According to r2SCAN-D4/SMD//B3LYP-D4, the Si(NH2)3-NH2 + 2 HF reaction in water (Si–N cleavage, silicon nitride cluster model) (with 3 extra water molecules treated explicitly, 1 mol L⁻¹ preassembled etchant, via an associative pathway) (remark: this method missed its lab check; ωB97M-V's Si-N barriers are far below those from measured etch rates) has an effective activation Gibbs energy at 25 °C (maximum rise above the lowest preceding minimum, reactants included) of 42.8 kJ/mol and a log10 of the reaction rate per bond in 1/s from the Eyring equation at 25 °C with the preassociated etchant complex at 1 M of 5.3.